Computed values

1. K2SnWO6 [No. 225]: r2SCAN meta-GGA (remark: doubtful) electron effective mass 1.88 m_e